First-principles data

antipolar orthorhombic (Pbca) Hf0.5Zr0.5O2 with Gd on 12.5% of the cation sites and Nb on 12.5% of the cation sites, stress-free, one quasi-random Hf12Zr12Gd4Nb4O64 cell / PBEsol (remark: not checked against measurements; 4f levels left out) / theoretical E_g (counting any defect levels) 2.91 eV
one molybdenum atom on an unsupported hexagonal BN monolayer with a 21.8° tilt boundary of five- and seven-membered rings, with N-N bonds / RPBE on r2SCAN+rVV10 geometries (remark: the same calculation in r2SCAN+rVV10 missed its lab check; the highest hop lies on one face, not in the crossing) / penetration transition-state energy vs. free atom 0.87 eV / energy change from an adatom on the pristine sheet to the transition state for crossing the sheet 0.75 eV
the reaction H2O* → OH* + H* on Mo(110) precovered with 10.7 O per nm², 1.12 nm² cell / rev-vdW-DF2 (remark: this method missed its lab check on clean surfaces' barriers; the layer rearranges into a lower form than its reference; the layer has a lower arrangement that the search missed; counts from the reactant's rearranged layer) / reaction barrier measured from the adsorbed reactant 0.76 eV / reverse activation barrier from the separately adsorbed products 1.76 eV
N/Ti-terminated TiN(100) with adsorbed Ti(NH₂)Br₄ / optB88-vdW//rev-vdW-DF2 (remark: the same calculation in rev-vdW-DF2 missed its lab check) / E_f (vs. Ti(s), HBr(g), NH₃(g), H₂(g)) -9.48 eV
gaseous PbOF⁻, singlet, anion of: fluorooxolead / ωB97X-D3(BJ) / ω_1 (harmonic, 3 modes in ascending order) 180 cm⁻¹ / ω_2 (harmonic, 3 modes in ascending order) 388 cm⁻¹ / ω_3 (harmonic, 3 modes in ascending order) 722 cm⁻¹
InGaZnO₄ (indium gallium zinc oxide) [P2/m], Oᵢ-Si_{Ga} complex, Ga and Zn ordered in rows, charge +1, on the O site with 1 Ga at 1.94 Å and 3 In at 2.21 to 2.23 Å, atom: Si with 5 O at 1.70 to 1.81 Å, part of the defect / PBEsol ΔSCF on r2SCAN geometries (remark: such values missed their lab check; the frozen core may make Si's shifts 10 to 20% too large) / ΔE_B(Si 2p) relative to Si_Ga (q = +1) 0.24 eV
freestanding ZrO₂ membrane with (110) faces and 8 cation layers, derived from the monoclinic P21/c polymorph, at -1.5% biaxial strain, bare / one-shot HSE06 on r2SCAN+rVV10 orbitals and geometries (remark: not checked against measurements; the k-mesh can miss a band edge) / mean IE of the two faces 6.72 eV / average electron affinity (EA) of the top and bottom surfaces 1.43 eV / theoretical E_g (counting any surface states) 5.30 eV
amorphous oxide with a metal composition of In:Ga:Zn = 1:1:4, O atom (bonded to 4 Zn; 3.76 Å from the defect) at interstitial H (charge +1; as a hydroxyl; nearest metals Zn at 2.5 Å, Zn at 2.5 Å, Zn at 2.6 Å, Zn at 2.7 Å and Ga at 3.2 Å) / HSE06 on r2SCAN geometries (remark: such values missed their lab check; a learned potential made the glass) / ¹⁷O quadrupolar coupling constant C_Q 2.08 MHz
monoclinic hafnium(IV) oxide, Coᵢ center, net spin 0 μB at charge -1 and 1 μB at charge -2 / r2SCAN (remark: a lower electronic state was found; one charge is never the lowest (negative U); one charge would lose its carrier to a band; such values missed their lab check) / E(q = -1, R_eq of q = -2) − E(q = -1, R_eq of q = -1) 3.27 eV
gaseous ZrF(NH2), name: amidofluorozirconium / B2GP-PLYP-D3(BJ)//ωB97X-D3(BJ) (remark: not checked against measurements) / anion VDE 0.79 eV
reaction ZrCl4* → ZrCl3* + Cl* on Si-terminated ZrSi2(021) (axes c < a < b) / harmonic transition-state theory on RPBE//rev-vdW-DF2 (remark: the barrier may be too low, as DFT didn't follow the whole path) / log10 of the rate constant of the forward reaction in s⁻¹ at 200 °C 13.0 / log10 of the rate constant of the forward reaction in s⁻¹ at 300 °C 13.1 / log10 of the rate constant of the forward reaction in s⁻¹ at 400 °C 13.1 / log10(k_rev/s⁻¹) at 300 °C, per site at unit coverages 6.1 / log10 of the reactive sticking coefficient at 300 °C -5.3
gas-phase dissociative electron attachment e⁻ + SrMe2 → SrMe⁻ + CH3 / B2GP-PLYP-D3(BJ)//ωB97X-D3(BJ) (remark: not checked against measurements) / thermochemical threshold E_th(0 K) 1.03 eV
Σ31 (51-60)[0001] symmetric tilt grain boundary in hcp Ru / PBEsol (remark: not checked against measurements; a lower structure may exist) / interfacial work of separation 5.25 J/m²
polar orthorhombic (Pca21) ZrO2 with Ce on 9.38% of the cation sites, stress-free, one quasi-random Zr29Ce3O64 cell / r2SCAN+rVV10 / CN_eff(Ce) 6.8 / average length of bonds to Ce 2.269 Å / CN_eff(Zr) 6.7 / average length of bonds to Zr 2.149 Å / CN_eff(O) 3.4 / average length of bonds to O 2.156 Å
amorphous oxide with a metal composition of In:Ga:Zn = 1:2:1, Zn atom (neighbours O at 1.92, 1.95, 2.11 and 2.34 Å; H at 1.78 Å; nearest metal In at 3.22 Å; 1.78 Å from the defect) at interstitial H (charge 0; as H on metal; nearest metals Zn at 1.8 Å, Ga at 2.5 Å, Ga at 2.9 Å, Ga at 3.0 Å and Ga at 3.1 Å) / r2SCAN (remark: a learned potential made the glass; the isotropic part lacks core polarization; this form is never the stable one in HSE06) / A_iso(⁶⁷Zn) -22.2 MHz / principal ⁶⁷Zn hyperfine coupling constant of smallest magnitude -3.7 MHz / principal ⁶⁷Zn hyperfine coupling constant of intermediate magnitude -30.6 MHz / principal value of A(⁶⁷Zn) with the largest magnitude -32.5 MHz
amorphous InZnO_x (In/Zn = 1/2), O atom (neighbours Zn at 2.03 Å (which has 5 O), In at 2.15 Å (6 O), Zn at 2.17 Å (5 O), In at 2.20 Å (5 O); 2.46 Å from the defect) at interstitial H (charge 0; as H on metal; nearest metals Zn at 2.2 Å, In at 2.5 Å, In at 2.6 Å, In at 2.9 Å and Zn at 3.0 Å) / r2SCAN (remark: a learned potential made the glass; the structure isn't a minimum in HSE06; this form is never the stable one in HSE06) / spin-up minus spin-down s-electron count in the atomic PAW sphere 0.002 electrons / p-orbital spin population in the atom's PAW sphere 0.072 electrons
gas-phase protonolysis TS for RhCl(CO)₂ + (CH₃)₂NNH₂ → Rh(CH₃N(CH₃)NH)(CO)₂ + HCl, singlet path / ωB97X-D3(BJ) / forming H–Cl bond length 1.79 Å / Mayer bond order (MBO) of the H–Cl bond being formed 0.41
B-ditantalum pentoxide, Be_{Ta} center, in the growth that favours it most, with chemical potentials relative to the elements of -4.85 eV for Be and -8.07 eV for Ta / r2SCAN with HSE06 band edges (remark: not checked against measurements) / ΔE_f(q = +3) with the Fermi energy at the VBM 1.57 eV / ΔE_f(q = +2) with the Fermi energy at the VBM 2.37 eV / ΔE_f(q = +1) with the Fermi energy at the VBM 3.56 eV / ΔE_f(q = 0) with the Fermi energy at the VBM 5.00 eV / ΔE_f(q = -2) with the Fermi energy at the VBM 8.62 eV / ΔE_f(q = -3) with the Fermi energy at the VBM 9.85 eV
CH₃C adlayer on Mo/Si-terminated t-MoSi₂(110), 1.25 nm² cell / rev-vdW-DF2 (remark: the surface itself rearranges; at best metastable in rev-vdW-DF2; a forced packing, past saturation) / electron work function at a surface coverage of 11.2 nm⁻² 3.30 eV / average QTAIM (Bader) charge per adsorbate at 11.2 nm⁻² -1.40 e
dipolar dissociation (DD) channel e⁻ + MgBr(OH) → Br⁻ + [Mg(OH)]⁺ + e⁻ (gas phase) / CCSD(T)//ωB97X-D3(BJ) (remark: not checked against measurements) / thermochemical threshold E_th(0 K) 8.30 eV
gaseous ScH2⁻, singlet, anion of: scandium dihydride / ωB97X-D3(BJ) / zero-point energy E_ZP 0.184 eV
Σ19 (331)[1-10] symmetric tilt grain boundary in diamond-cubic Ge / r2SCAN (remark: from thin grains and few k-points, so it can be tenths of an eV off) / highest occupied level relative to the bulk VBM -0.09 eV / lowest unoccupied level relative to the bulk CBM -0.16 eV
amorphous SiO₂ surface bearing 4.1 OH groups per nm², dicobalt hexacarbonyl tert-butylacetylene adsorbed, 1.45 nm² cell, gas at 10 Pa / transition-state theory on optB88-vdW//r2SCAN+rVV10 (remark: not checked against measurements; one patch of a glass that a learned potential made; the slab has a lower form) / log10 θ_mol,eq (fractional, non-reactive) at 250 °C -3.5
(001)-oriented polar orthorhombic HfO₂ (space group Pca2_1) between short-circuited nitrogen-terminated VN(111) electrodes, 8 cation planes thick, rock-salt VN strained to fit the film, abrupt single-domain model, polarization counted from cubic fluorite / LDA on r2SCAN+rVV10 geometries (remark: not checked against measurements; an electrode reconstructed) / out-of-plane electric field E_film (negative if opposed to the polarization P) 8.2 MV/cm